Calculated properties

[HSE06 on r2SCAN+rVV10 geometries] Pca2₁ HfO2 with 6.25% Ti on the cation sites, ε = +2% (biaxial), (001) film, Hf30Ti2O64 SQS supercell, uniform P reversal, spacer and polar layers trading places (remark: not checked against measurements; the path passes a structure below both polar states; probably an upper bound; may be too low, as this method's own top may lie elsewhere): ferroelectric switching barrier = 4.9 meV per formula unit
[B2GP-PLYP-D3(BJ)//ωB97X-D3(BJ)] gas-phase dissociation TeCl(OtBu) → TeCl + OtBu (remark: not checked against measurements): D_0 = 2.38 eV
[DFT (r2SCAN)] RhSi (rhodium silicide) (Pnma), Mg replacing Si, element-rich limits at μi = μi(pure element) or where a vacancy formation energy reaches zero, other compounds neglected (remark: not checked against measurements): solution energy of Mg under Rh-rich conditions, relative to bulk Mg = -0.25 eV, solution energy of Mg under Si-rich conditions, relative to bulk Mg = 1.45 eV
[harmonic transition-state theory on RPBE//rev-vdW-DF2] the reaction CH3* → CH2* + H* on Ir(211) precovered with 8.2 CH3 per nm², 1.09 nm² cell (remark: the layer rearranges into a higher form than its reference, and a lower one may exist; the barrier may be too high, as the path starts above the reactants' lowest state): log10 of the reverse reaction rate per site in s⁻¹ at unit coverages and 300 °C = 8.0
[G0W0 from r2SCAN + r2SCAN+rVV10 relaxation energies] cristobalite-like germanium diselenide (I-42d), Ir replacing Ge (remark: spin-orbit coupling matters here, and is left out; less sure for a partly filled d or f shell; not converged with the cell's size; not checked against measurements): transition level ε(+/0) measured from the VBM = 0.79 eV, transition level ε(0/-) measured from the VBM = 1.42 eV
[r2SCAN+rVV10] zincblende ZnS(110) surface with one H2S adsorbed per surface Zn atom and 1/3 of the molecules dissociated to SH + H, band of the S-H stretch of hydrogen-bonded SH2 bonded to Zn (the lower in wavenumber of 2 such; one mode per cell), cell covering 1.2 square nanometres: average bond length for the stretching mode = 1.390 angstrom, interatomic force constant along the bond axis, from the Cartesian Hessian = 16.7 eV/Å², H-bond length d(H···S) = 2.25 angstrom
[r2SCAN on HSE06 geometries] monoclinic hafnium oxide, Rh interstitial defect, charge +2, spin 1/2, about Ci symmetry, nucleus: Hf with 7 O at 2.04 to 2.25 Å and 1 Rh at 2.57 Å, 2.57 Å from the atom with the most spin, mean of 2 alike: N↑ − N↓ in the atom's Voronoi cell = -0.003 electrons
[optB88-vdW//rev-vdW-DF2] the reaction Mo(CH2CHCH2)Cp(CO)2* → Mo(CH2CHCH2)Cp(CO)* + CO* on Mo(110) precovered with 9.1 NH per nm², 1.75 nm² cell (remark: the same calculation in rev-vdW-DF2 missed its lab check on clean surfaces' barriers; the layer has a lower arrangement that the search missed): activation barrier relative to the adsorbed reactant = 1.09 eV, apparent activation barrier, referenced to the gas-phase reactant = -1.61 eV, ΔETS relative to the clean surface (gas-phase reference for both) = 2.90 eV
[PBE0-D3(BJ) on r2SCAN+rVV10 geometries] non-crystalline SiO2 of normal mass density from a bond-switching simulation, one Cl2 molecule (remark: not checked against measurements; the glass is a bond-switching model): dissolution energy at the most favourable site (referenced to the free gas, negative for binding, 5-cell median) = -0.47 eV
[DFT (r2SCAN)] amorphous indium-zinc oxide (1:2 In:Zn), Zn atom (bonded to 5 O; 3.35 Å from the defect) at interstitial H (charge +1; as a hydroxyl; nearest metals Zn at 2.5 Å, Zn at 2.6 Å, Zn at 2.6 Å, Zn at 2.7 Å and Zn at 2.9 Å) (remark: not checked against measurements; a learned potential made the glass; without the cell's charged background, about 0.2 eV higher per unit of positive charge; with the core hole its sign may differ): initial-state Zn 1s binding energy relative to the average for zinc in the defect-free film = -0.21 eV, initial-state zinc 1s core-electron binding energy minus that of the same atom without the defect = -0.04 eV
[ωB97M-V/SMD//B3LYP-D4] the first transition state in the aqueous cleavage of the Ge-N bond of Ge(OH)3-NHGeH3 (a cluster model of germanium oxynitride) by H2O2 (keeping its O-O bond), 3 further explicit waters, etchant at 1 mol/L, associative path; at this point: Ge-O forms and 2 H transfers: Wiberg bond index of the Ge–N bond to the leaving group = 0.59, partial charge on the central Ge from IAO population analysis = 1.71 e, q_IAO(leaving N) = -0.85 e, Wiberg bond order of the Ge–O bond being formed = 0.12
[r2SCAN+rVV10] initially bare β-Si3N4(10-10), after adsorbing 1.5 HBr per nm², 1.32 nm² cell (remark: a rebuilt layer, which a real surface needn't reach): E_VBM − E_vac for the upper half of the slab = -5.34 eV, LUMO level of the upper half of the slab relative to vacuum = -2.95 eV
[HSE06 on r2SCAN geometries] amorphous In-Ga-Zn-O (In:Ga:Zn = 3:1:1), O atom (bonded to 1 In, 1 Ga and 1 Zn; 1.65 Å from the defect) at interstitial H (charge +1; as a hydroxyl; nearest metals Zn at 2.2 Å, In at 2.4 Å, In at 2.6 Å, Ga at 2.6 Å and In at 2.9 Å) (remark: such values missed their lab check; a learned potential made the glass): C_Q(¹⁷O) = -4.66 MHz
[r2SCAN on PBEsol geometries] WC (tungsten carbide) (P-6m2), random substitution of tungsten by ruthenium, 11.8 defects per 100 lattice sites, i.e. 24% of the W sublattice: g(EF), electronic density of states per atom at the Fermi level = 0.26 states/(eV atom)
[LAK on r2SCAN geometries] amorphous In-Ga-Zn-O (In:Ga:Zn = 1:3:6), Zn atom (bonded to 4 O; to 5 O without the defect; 2.76 Å from the defect) at interstitial H (charge -1; as a hydroxyl; nearest metals Zn at 2.6 Å, Zn at 2.6 Å, Zn at 2.6 Å, Ga at 2.6 Å and Zn at 2.8 Å) (remark: such values missed their lab check; a learned potential made the glass; it may ionize in a larger cell; metals trap two of the electrons, and in HSE06 such forms are almost never as stable as charge +1; includes a lasting rearrangement of the glass; the sign means little, as η is near 1): ⁶⁷Zn quadrupolar coupling constant C_Q = 21.2 MHz
[G0W0@ωB97X-D3(BJ)//ωB97X-D3(BJ)] gaseous Mn(CO)3, name: tricarbonylmanganese (remark: not checked against measurements): binding energy of occupied level 13 counted down from the HOMO, degenerate levels counted once = 16.3 eV, binding energy of occupied level 14 counted down from the HOMO, degenerate levels counted once = 18.7 eV, binding energy of occupied level 15 counted down from the HOMO, degenerate levels counted once = 19.2 eV, binding energy of occupied level 16 counted down from the HOMO, degenerate levels counted once = 34.6 eV, binding energy of occupied level 17 counted down from the HOMO, degenerate levels counted once = 35.1 eV
[LC-ωPBE-D3(BJ)/SMD//B3LYP-D4] H2O(aq) + Al(OH)2(NHAlF(OH)(H2O))(H2O)(aq) → Al(OH)2(NH2)(H2O)(aq) + AlF(OH)2(H2O)(aq), purely implicit solvation in pure water, undissociated molecules at 1 M (remark: checked against only a few measurements): free energy of reaction ΔGr (T = 25 °C) = -27.3 kJ/mol
[spin-polarized r2SCAN+rVV10 on geometries relaxed without spin] shorted capacitor of polar (Pca21) Hf0.5Zr0.5O2 (001) on Ti-ended TiN(111) and under RuAl(110), 8 cation planes thick, ordered alloy, rock-salt TiN and CsCl-type RuAl strained to fit the film, abrupt single-domain model, polarization counted from cubic fluorite, at the bottom electrode (remark: the same calculation in r2SCAN+rVV10 missed its lab check; includes any change in the interface's bonding): ΔΦB for electrons (P away from electrode − P toward electrode) = 0.65 eV
[DFT (r2SCAN)] Ge (germanium) (Fd-3m), Ni replacing Ge at a full screw dislocation, Burgers vector 1/2⟨110⟩, line along ⟨110⟩, core structure: glide set, reconstructed with a double period, one defect per 16.1 Å of line (remark: this method missed its lab check in Si): dislocation binding energy for a Fermi level 0.05 eV above the valence band maximum, positive if attractive = 1.03 eV, dislocation binding energy for a Fermi level 0.15 eV above the valence band maximum, positive if attractive = 0.97 eV
[DFT (PBEsol)] bare Ru(0001) surface, band of the C-H stretch of CH3 bonded to C (the lower in wavenumber of 2 such; one mode per cell) at the reacting site after the step AlMe2(OiPr) → AlMe(OiPr)* + Me*, cell covering 1.0 square nanometres (remark: such values missed their lab check in r2SCAN+rVV10; the product may have lower forms): vibrational frequency in the harmonic approximation = 2780 cm-1
[ωB97M-V/SMD//B3LYP-D4] the aqueous cleavage of the Si-N bond of Si(NH2)2(OH)-NHSiH3 (a cluster model of silicon nitride) by water, 2 further explicit waters, in pure water, associative path (remark: this method missed its lab check): electronic energy of the adduct (third intermediate) referenced to the infinitely separated reactants = -44.1 kJ/mol, ΔE_elec of TS4 (Si–N cleavage) vs. separated reactants = -36.1 kJ/mol, ΔEel(separated reactants → product complex) = -104.1 kJ/mol
[DFT (r2SCAN)] zinc blende indium phosphide, O–Si defect pair (O_P–Si_In), q = +2 (remark: such values missed their lab check, which had only other elements; one k-point can split like atoms by about 0.3 eV): average change in indium 3d binding energy from its perfect-crystal value for 2 atoms 4.2 Å from the defect center (initial-state approximation) = 0.53 eV, average change in phosphorus 2p binding energy from its perfect-crystal value for 2 atoms 4.7 Å from the defect center (initial-state approximation) = 0.58 eV, average change in indium 3d binding energy from its perfect-crystal value for 2 atoms 4.9 Å from the defect center (initial-state approximation) = 0.42 eV
[DFT (LDA)] TiO2 (anatase, 16 f.u.) with Bi on 1 of the Ti sites and F on 1 of the O sites, minimum-energy configuration among those examined, no residual stress, sp. gr. P1, anatase parent-cell axes (a ≤ b), monodomain at constant strain and 0 K (remark: the same calculation in r2SCAN+rVV10 missed its lab check; functionals give different space groups; the cell is polar, so this may be a frozen ferroelectric's response): dielectric constant along b between fields of ±1 MV/cm = 77.1, induced polarization along b at 1 MV/cm (stiffer sense) = 5.47 μC cm⁻², energy-storage density W at E = 1 MV/cm (E ∥ b, stiffer polarity) = 2.56 J/cm³, induced polarization ΔP at E = 1 MV/cm in the more polarizable sense of b = 8.01 μC cm⁻², dielectric energy density at 1 MV/cm applied in the more easily polarised sense of the b axis = 2.67 J/cm³
[RPBE] molybdenum at the coincidence-lattice interface of copper (111) with the nitrogen-terminated (111) face of TiN, solute coverage 1 atom per 0.66 nm², 4:3 coincidence cell, 30° rotation, TiN strained -2.4% and -2.4% (remark: not checked against measurements; an idealized interface, with no sites tried inside the TiN; the two sides sheared, so it depends on the coverage): min E_seg vs. substitutional solute in bulk Cu (E_seg < 0: segregation favored) = -1.89 eV
[DFT (PBEsol)] Re hopping along the Rh/TiN coincidence interface (Rh(111) ∥ TiN(111), Ti-terminated), commensurate 16:13 interface supercell, rotated 13.9°, TiN strained -0.4%/-0.4% (remark: the same calculation in r2SCAN missed its lab check; an idealized interface; metastable, as the host can rebuild around the defect; not relaxed in its magnetic state): activation energy for diffusion along [-101] (including any defect formation energy) = 4.40 eV, activation energy for diffusion along [1-21] (including any defect formation energy) = 4.40 eV, activation energy difference relative to bulk diffusion, along the easiest direction = -0.43 eV, minimum Qgb plus segregation energy, relative to lattice diffusion = -0.25 eV
[r2SCAN+rVV10] amorphous phase of GeS2, one CO2 molecule, at rest in the deepest energy well of a single cell, centered 2.67 Å from the closest atom of the undisturbed matrix, with a closest contact of 2.52 Å between O and Ge (remark: a learned potential made the glass): 7th highest harmonic eigenfrequency of the guest with the glass immobilised = 100 cm-1, 8th highest harmonic eigenfrequency of the guest with the glass immobilised = 80 cm-1, 9th highest harmonic eigenfrequency of the guest with the glass immobilised = 30 cm-1
[LC-ωPBE-D3(BJ)/SMD//B3LYP-D4] F⁻-induced Ga–O bond scission in the Ga2O3 model cluster GaCl2(H2O)-OGa(OH)2(H2O) in water, 3 extra explicit H2O, [etchant] = 1 M, incoming ligand coordinates to the metal first (remark: this method missed its lab check; the change with temperature is unreliable; the metal has fewer neighbors than in many solids, so may react far more easily than its film; the metal may hold too few waters; ωB97M-V's barriers on metals are below measured ones; forms with a further bridge, which can be much lower, were left out): log10 of the per-bond transition state theory rate in s⁻¹ at 80 °C in 1 M etchant = 7.5
[DFT (r2SCAN)] amorphous In-Ga-Zn-O (In:Ga:Zn = 1:2:1), O atom (bonded to 2 Ga and 1 Zn; 2.80 Å from the defect) at an O vacancy holding one H (charge -1; as H on metal; the missing O was bonded to 2 In, 1 Ga and 1 Zn; nearest metals Zn at 1.9 Å, In at 2.3 Å, In at 2.3 Å, Ga at 2.5 Å and In at 3.4 Å) (remark: not checked against measurements; a learned potential made the glass; it may ionize in a larger cell; metals trap two of the electrons, and in HSE06 such forms are almost never as stable as charge +1; without the cell's charged background, about 0.2 eV higher per unit of positive charge; with the core hole its sign may differ): initial-state O 1s binding energy relative to the average for oxygen in the defect-free film = -0.20 eV, initial-state oxygen 1s core-electron binding energy minus that of the same atom without the defect = -0.13 eV
[RPBE//rev-vdW-DF2] SiClF3* → SiF3* + Cl* on Si-terminated HfSi(210) (b < c < a) (remark: not checked against measurements): reaction energy for separately adsorbed reactants and products = -1.13 eV
[ωB97M-V//r2SCAN+rVV10] (110) MgF2 surface, reaction Mg* + 2 F* + CF3COOH(g) → Mg vacancy + MgF(CF3COO)(g) + HF(g) at a top Mg atom (originally bonded to 5 F), simulation cell with a 1.58 nm² cross-section parallel to the surface (remark: r2SCAN+rVV10 missed its lab check on which materials etch): overall ΔE per removed atom = 5.53 eV
[DFT (r2SCAN)] amorphous In-Ga-Zn-O (In:Ga:Zn = 3:2:1), In atom (bonded to 5 O at 2.04 to 2.33 Å), quenched sample no. 8, free of defects (remark: such values missed their lab check, which had only other elements; a learned potential made the glass): quadrupole coupling constant C_Q of ¹¹⁵In = -326 MHz, EFG tensor asymmetry = 0.37
[r2SCAN+rVV10//rev-vdW-DF2] Co(acac)3 adsorbed on Si-terminated CoSi2(111) precovered with 6.1 H per nm², 1.49 nm² cell, acac: acetylacetonate (remark: the same calculation in rev-vdW-DF2 missed its lab check on clean surfaces): adsorption energy E_ads (negative = bound) = -1.00 eV, coverage-induced change in adsorption energy from the clean surface (positive if weaker) = 0.27 eV